- Sr2AgPd3Al4 in P-4m2: LDA calculated band gap 0.00 eV
- orthorhombic GeSi₅ in C222, under biaxial strain of +3% in the (001) plane: rSCAN calculated band gap 0.28 eV
- tetragonal IrAl₈ in I4/mmm, 5 GPa: PBEsol calculated band gap 0.00 eV
- tetragonal C₄H₈I₄Sn in P-42₁c, 6 GPa: HSE06+D3(BJ) calculated band gap 3.82 eV
- monoclinic C₂As₂F₁₂N₂Te₄ in P2₁/c, 1 GPa: HISS calculated band gap 2.11 eV
- tetragonal CrPt₁₂Zn₃ in P4/mmm, under biaxial strain of -0.5% in the (001) plane: PBEsol calculated band gap 0.00 eV
- monoclinic WPS₅ in C2/c: HSE06 calculated band gap 0.00 eV
- monoclinic C₁₆H₆S₆ in C2/c, 1.5 GPa: r2SCAN+D4 calculated band gap 1.42 eV
- monoclinic InSe in C2/m, +2% axial strain in the [100] direction: LDA calculated band gap 0.99 eV; vs experimental value: unstrained InSe (phase not stated): band gap 1.2 eV (direct, bulk)
- SrAl2P2 in P63/mmc: r2SCANh calculated band gap 0.79 eV
- HfCrAl6 in P4/mmm, spins 120° spiral: PBEsol calculated band gap 0.00 eV
- orthorhombic In₇AlSb₈ in Amm2: HSE06 calculated band gap 0.50 eV